DFT results

intermetallic FeCoAl2(110) surface (Fm-3m), thickness t = 6.0 Å / HISS (remark: doubtful) / electron work function 4.4 eV
intermetallic Y3Fe4Ga4(001) surface (I-43m), thickness t = 10.9 Å / HSE12 / electronic DOS in a window of about ±0.2 eV centered on the Fermi energy 0.353 states/eV per atom / electron spin polarization in an energy window around E_F 45.48 % / maximum local spin moment 3.026 Bohr magnetons
Ti6GaC (R-3), P substituting for C, 1 in 4 / r2SCAN meta-GGA / cell length a 7.782 Å / lattice constant c 7.238 Å / ⟨d⟩ from the doped site to its 6 NNs 2.301 Å / lattice volume change on a per-atom basis 1.793 %
hafnium zirconium oxide (HfZr2O) (Pnna), neutral Zr interstitial (Zr_i), supercell size: 32 atoms / DFT (PBEsol) / electronic DOS in a window of about ±0.4 eV centered on the Fermi energy 0.636 states/eV per atom
intermetallic Co2AuCu3Sn6(11-20) surface (P312), thickness t = 7.0 Å / DFT-LDA (remark: doubtful: it includes the strain energy of another functional's geometry) / E_surf 1.1 J/m^2
O1 P1 Sc1 Sr1 (Pmc21), substitutional N impurity at the O site (N_O), sublattice concentration 1/8 / r2SCAN meta-GGA / cell length a 4.599 Å / lattice parameter b 6.791 Å / lattice constant c 6.104 Å / ⟨d⟩ from the doped site to its 2 NNs 1.983 Å / lattice volume change on a per-atom basis 0.314 %
TaMoN2 (P-3m1) / MACE-MPA-0 (machine-learned potential) / bulk elastic modulus 378 GPa
Ag1 Cu1 Sc2 Sr2 Te6 (Amm2) / r2SCAN meta-GGA / cell volume per atom 29 Å3/atom
hafnium titanium tantalum nitride (Hf3Ti2TaN6) (C2/m), (010) slab, thickness t = 4.7 Å / HSE06 hybrid DFT (remark: doubtful: it includes the strain energy of another functional's geometry) / E_surf 2.8 J/m^2
2H-silver aluminium oxide, substitutional Cr impurity at the Ag site (Cr_Ag), sublattice concentration 1/8 / r2SCAN+rVV10 / energy of substitution -0.5 eV
Ge1 N2 Sn1 (Ima2) / r2SCAN meta-GGA / ε_∞ (isotropic average) 9.047 / orientationally averaged refractive index in the long-wavelength limit 3.008
intermetallic Pd6AuIn5(001) surface (Immm), thickness t = 13.6 Å / r2SCAN meta-GGA / mean nearest-neighbor separation 2.769 Å / height difference between the highest and lowest nuclei in the film 11.92 Å / minimum distance between any two atoms 2.709 Å
As4 P1 Sn5(001) surface (I4/mmm), thickness t = 14.2 Å / r2SCAN meta-GGA / E_surf 0.4 J/m^2
intermetallic MoPtNi4 (F-43m), substitutional Co impurity at the Ni site (Co_Ni), sublattice concentration 1/16 / DFT (PBEsol) / electronic DOS in a window of about ±0.4 eV centered on the Fermi energy 0.992 states/eV per atom
Pd2Si (dipalladium silicide) (P31m) / r2SCAN meta-GGA / electronic DOS in a window of about ±0.4 eV centered on the Fermi energy 0.201 states/eV per atom
BaAlP2O8 (P-3m1) / HSE06 hybrid DFT / computed bandgap 0.0 eV
iron cobalt nickel germanide (Fe2CoNiGe8) (Immm) / PET-OMat-S (machine-learned potential) / polycrystalline shear wave velocity 2.808 km s⁻¹ / Debye temperature from elastic wave velocities 361.8 K
C2 Sc4 Se1 Sn1 (P-6m2) / DFT (PBEsol) / electronic DOS in a window of about ±0.4 eV centered on the Fermi energy 0.266 states/eV per atom
TiPt2Se3Te3 (P3m1), neutral Ti-on-Te antisite (site 3 of 3), 36-atom cell / r2SCAN+D3(BJ) / electronic DOS in a window of about ±0.4 eV centered on the Fermi energy 0.440 states/eV per atom / electron spin polarization in an energy window around E_F 27.39 % / total magnetization of the cell 0.854 Bohr magnetons / maximum local spin moment 0.298 Bohr magnetons
titanium palladium telluride (TiPdTe4) (P-3m1), neutral Te-on-Pd antisite (Te_Pd), 24-atom host supercell, chemical potentials taken from the elemental phases / rev-vdW-DF2 (remark: doubtful: it includes the strain energy of another functional's geometry) / formation enthalpy 2.0 eV
calcium chromium hafnium oxide (CaCr2HfO6) (R3), substitutional Ni impurity at the Cr site (Ni_Cr) (site 1 of 2), sublattice concentration 1/8 / r2SCAN meta-GGA / total magnetization of the cell 0.003 Bohr magnetons / maximum local spin moment 2.494 Bohr magnetons
IrRhNi2Al4, (11-20) film, about 8 Å thick ({110} on the underlying cubic axes), with Ga for the outermost Al / DFT (PBEsol) / mean nearest-neighbor separation 2.486 Å / thickness t measured between outermost atomic centres 6.590 Å / nearest-neighbor distance between a substituted site and the rest of the film 2.542 Å
Bi2 Po2 Se1 (R-3m), substitutional Br impurity at the Se site (Br_Se), sublattice concentration 1/7 / r2SCAN meta-GGA / computed energy gap between occupied and unoccupied states 0.000 eV
As1 Cu1 O1 Th1 (P4/nmm), substitutional Y impurity at the Th site (Y_Th), sublattice concentration 1/8 / DFT (PBEsol) / electronic DOS in a window of about ±0.4 eV centered on the Fermi energy 0.124 states/eV per atom